InGaAl8As4Sb6 (Pm) by revTPSS (remark: doubtful: it includes the strain energy of another functional's geometry) => energy of mixing from InAl4As2Sb3 and GaAl4As2Sb3 in the R3m structure 0.066 meV/atom